Calculated properties

Crystal  Symmetry  Case  Method  Remark  Result
bare MgO(100)  -  C atom (bonded to 3 H and C; one of 4 alike) of intact adsorbed Zr(NEtMe)4, coverage 0.71 per nm²  r2SCAN ΔSCF on r2SCAN+rVV10 geometries  its lab check passed, but had no case like this  carbon 1s ionisation energy referred to the adsorbate-free surface's vacuum level after calibration against a single measured line 289.28 eV
near-interface N dangling bond back-bonded to two Si for Si3N4 on polar GaN faces  -  1.8 Å into the amorphous Si3N4 from interface 2, the N face, (000-1), of GaN against Si3N4, total charge 0, reaction: among the atoms of N• + H2, a step that breaks N-H and N-H and forms N-H  HSE06 hybrid DFT  one path at one site in one model; an end point may not be fully relaxed; the products have a lower arrangement; not checked against measurements  FS energy referenced to the separated reactants, neutral dangling bond and gas-phase H2 -0.01 eV
InGaZnO4  #10  N_i defect, Ga and Zn ordered in rows, charge +2, spin 1/2, about Cs symmetry, nucleus: N with 2 O at 1.33 to 1.36 Å and 1 In at 2.20 Å, part of the defect and with the most spin  HSE06 hybrid DFT  -  site-projected net spin of p character (PAW sphere) 0.497 electrons
rhombohedral LaAlO3  R-3c  interstitial Na, with the pure elements as reservoirs  HSE06 hybrid DFT  a lower state may be missing; not checked against measurements  formation energy for EF in the middle of the band gap 4.53 eV; equilibrium charge state for a mid-gap Fermi level 1 e; ΔEf(q = +1) with the Fermi energy at the VBM 1.82 eV
zero-bias MIM junction of FE Hf0.5Zr0.5O2(111) (Pca2_1) with Ru(0001) on both sides  -  6 cation planes thick, ordered alloy, hcp Ru strained to fit the film, abrupt single-domain model, polarization counted from cubic fluorite, with Al in place of all the outermost cations and 1/2 O removed for each outermost cation at its top interface, polarized away from the top interface  TASK on r2SCAN+rVV10 geometries  the same calculation in HSE06 missed its lab check  electron Schottky barrier height with polarization pointing away from the interface 2.32 eV; electron Schottky barrier height with polarization pointing toward the interface 2.36 eV; hole barrier Φh at the interface with negative bound polarization charge 2.98 eV; Φp (P pointing toward the interface) 2.93 eV
gas-phase negative ion formation via e⁻ + CrBr4 → CrBr3 + Br⁻  -  -  CCSD(T)//ωB97X-D3(BJ)  not checked against measurements; some of this molecule's thresholds have a large triples correction  thermochemical reaction threshold ΔE(0 K) -1.22 eV
gas-phase reaction SnMe3(OiPr) → SnMe3(OH) + propene  -  -  CCSD(T)//PBE0-D3(BJ)  not checked against measurements  reaction enthalpy at 298 K 58.6 kJ/mol
near-interfacial V_O in an amorphous Al2O3/InGa3Zn2O8 bilayer, both layers amorphous  -  2.8 Å from interface 2 in a-InGa3Zn2O8, coordinated by 3 Ga and 1 Zn  TASK  one site in one model; one charge is only metastable; the glass itself may hold the carrier; a lower structure may be missing; the same calculation in HSE06 missed its lab check  trap energy ET − EV for the +2/+1 transition, with respect to the a-InGa3Zn2O8 valence band 2.86 eV
amorphous HfO2 with 6.7 OH per nm², after adsorbing 5.0 HCl per nm²  -  1.20 nm² cell  r2SCAN+rVV10  a rebuilt layer, which a real surface needn't reach; one patch of a glass that a learned potential made  mean atoms-in-molecules (AIM) charge by Bader partitioning for added H with O coordination number 1 0.62 e; ⟨d(H–O)⟩ for added H bonded to 1 O 0.982 Å
ferroelectric LiTaO3  R3c  As on Ta's site  HSE06 hybrid DFT  a further charge may be stable  most positive stable charge 1 e; q_min (lowest stable charge state) -2 e
Cu substituting for one Al atom at a depth of 4.4 Å in Al/Ir-terminated IrAl(110)  -  -  rev-vdW-DF2  -  height of the copper atom over the uppermost atoms of the pristine surface -4.43 Å; shift of Cu from its lattice site 0.04 Å; distance between Cu and the closest Ir atom 2.59 Å; distance between Cu and the closest Al atom 2.96 Å; partial charge on Cu from Bader analysis 0.23 e; maximum relaxation distance of any host atom 0.06 Å
bare W(110)  -  reaction Hf(MeCp)2Me(OMe) → C14H19HfO* + H* (by C-H scission; Hf(MeCp)2Me(OMe) = methoxo(methyl)bis(methylcyclopentadienyl)hafnium) at a full inhibitor layer of acetic acid (bound by AcOH → C2H3O2* + ½ H2; 7.4 per nm²), 1.48 nm² cell, gas at 10 Pa  transition-state theory on rev-vdW-DF2//r2SCAN+rVV10  not checked against measurements; from a constrained structure, not a true saddle; its electronic state is in doubt; the inhibitors move aside, over an unknown barrier; with estimated vibrations  Arrhenius activation energy for reaction from the adsorbed state (250 °C) 4.73 eV; log10 of the rate constant from the adsorbed state in s⁻¹ at 250 °C -34.9
Mn-doped polar orthorhombic ZrO2 (Pca2₁) with Mn on 9.38% of cation sites and charge-compensating vacancies on 4.69% of O sites  -  cell and ions relaxed to zero stress, single Zr29Mn3O61 SQS cell  HSE06 hybrid DFT  not checked against measurements; a more distorted form of the stress-free polar phase is lower  orientationally averaged ε∞ 4.58
aqueous [In(NH3)6]³⁺  -  octahedral, singlet  B3LYP-D4/C-PCM with no outer waters  -  N–H bond length for the most positively charged H 1.025 Å; zero-point energy (ZPE) 601.6 kJ/mol; In–L sym. str. harmonic freq. 403 cm-1; CN of In 6
a free-standing (-111) film of 6 cation layers cut from monoclinic (P21/c) ZrO2  -  bare, doped with 1 Al for Zr and 1 interstitial H per 44 Å² cell, dopants in the second cation layer  LDA on r2SCAN+rVV10 geometries  the same calculation in r2SCAN+rVV10 missed its lab check  solute segregation energy E_segr from the film's mid-thickness (negative for favourable segregation) -0.205 eV per Al
the gas-phase dissociative ionization e⁻ + GeCl3(NHMe) → GeCl2(NHMe)⁺ + Cl + 2 e⁻  -  -  PBE0-D3(BJ)//ωB97X-D3(BJ)  not checked against measurements  thermochemical reaction threshold ΔE(0 K) 11.28 eV